DFT results

Compound; Case; Method; Remark; Result
amorphous ternary oxide containing indium and zinc in a mole ratio of 2 to 1; "O atom (bonded to 2 In and 1 Zn; 3.30 Å from the defect) at an O vacancy (charge 0; the missing O was bonded to 3 In and 1 Zn; nearest metals In at 1.6 Å, In at 2.1 Å, In at 2.4 Å, Zn at 2.7 Å and In at 3.7 Å)"; HSE06 on r2SCAN geometries; "such values missed their lab check; a learned potential made the glass; it may ionize in a larger cell"; ¹⁷O quadrupole coupling C_Q (eQV_zz/h) 5.37 MHz
amorphous ternary oxide containing indium and zinc in a mole ratio of 1 to 2; "O atom (bonded to 2 In and 1 Zn; to 2 In and 2 Zn without the defect; 2.63 Å from the defect) at an O vacancy holding one H (charge +1; as H on metal; the missing O was bonded to 3 In and 2 Zn; nearest metals Zn at 1.9 Å, In at 2.1 Å, In at 2.5 Å, In at 2.7 Å and Zn at 2.7 Å)"; LAK on r2SCAN geometries; "such values missed their lab check; a learned potential made the glass"; ¹⁷O quadrupole coupling C_Q (eQV_zz/h) 4.23 MHz
amorphous In-Ga-Zn oxide (In:Ga:Zn = 3:2:1); "O atom (bonded to 1 In and 3 Ga; to 1 In and 2 Ga without the defect; 3.87 Å from the defect) at interstitial H (charge -1; as H on metal; nearest metals In at 1.8 Å, Ga at 2.0 Å, Zn at 2.0 Å, Ga at 2.8 Å and Ga at 3.1 Å)"; r²SCAN; "such values missed their lab check; a learned potential made the glass; usually not the lowest form at this charge"; "¹⁷O quadrupole coupling C_Q (eQV_zz/h) -3.52 MHz; electric field gradient asymmetry parameter 0.85"
amorphous In-Ga-Zn oxide (In:Ga:Zn = 5:1:3); "O atom (bonded to 1 In, 1 Ga and 1 Zn; 2.81 Å from the defect) at an O vacancy holding one H (charge +1; as H on metal; the missing O was bonded to 2 In and 2 Zn; nearest metals Zn at 1.9 Å, Zn at 2.0 Å, In at 2.2 Å, In at 2.4 Å and Ga at 3.3 Å)"; r²SCAN; "such values missed their lab check; a learned potential made the glass"; "¹⁷O quadrupole coupling C_Q (eQV_zz/h) 4.54 MHz; electric field gradient asymmetry parameter 0.62"
amorphous InGaZnO4 (cooled at 270 K/ps); "O atom (bonded to 1 In, 2 Ga and 1 Zn; to 1 In and 2 Ga without the defect; 3.91 Å from the defect) at an O vacancy with one H 3.5 Å away (charge -1; as H on metal; the missing O was bonded to 1 In and 3 Zn; the metals nearest to the vacant site are In at 1.6 Å, In at 1.8 Å, Zn at 2.0 Å, Zn at 3.6 Å and In at 3.9 Å)"; r²SCAN; "such values missed their lab check; a learned potential made the glass; metals trap two of the electrons, and in HSE06 such forms are almost never as stable as charge +1; includes a lasting rearrangement of the glass"; "¹⁷O quadrupole coupling C_Q (eQV_zz/h) 3.24 MHz; electric field gradient asymmetry parameter 0.56"
amorphous In-Ga-Zn oxide (In:Ga:Zn = 3:1:1); "O atom (bonded to 3 In and 1 Ga; 3.99 Å from the defect) at an O vacancy (charge 0; the missing O was bonded to 2 In and 1 Ga; nearest metals In at 1.4 Å, Ga at 1.8 Å, In at 2.9 Å, In at 3.3 Å and Zn at 3.5 Å)"; r²SCAN; "such values missed their lab check; a learned potential made the glass; includes a lasting rearrangement of the glass"; "¹⁷O quadrupole coupling C_Q (eQV_zz/h) -2.42 MHz; electric field gradient asymmetry parameter 0.42"
amorphous ternary oxide containing gallium and zinc in a mole ratio of 1 to 5; O atom (bonded to 1 Ga and 3 Zn at 1.84 to 2.04 Å), defect-free, melt-quenched sample 5; r²SCAN; "such values missed their lab check; a learned potential made the glass"; "¹⁷O quadrupole coupling C_Q (eQV_zz/h) 3.07 MHz; electric field gradient asymmetry parameter 0.73"
amorphous ternary oxide containing gallium and zinc in a mole ratio of 5 to 1; "O atom (neighbours Ga at 1.87 Å (which has 4 O), Ga at 1.96 Å (5 O), Ga at 2.00 Å (4 O), Ga at 2.25 Å (5 O); 2.92 Å from the defect) at an O vacancy (charge +2; the missing O was bonded to 3 Ga; nearest metals Ga at 2.3 Å, Ga at 2.3 Å, Ga at 2.9 Å, Ga at 3.0 Å and Zn at 3.3 Å)"; LAK on r2SCAN geometries; "such values missed their lab check; a learned potential made the glass; includes a lasting rearrangement of the glass"; "¹⁷O quadrupole coupling C_Q (eQV_zz/h) 3.19 MHz; electric field gradient asymmetry parameter 0.32"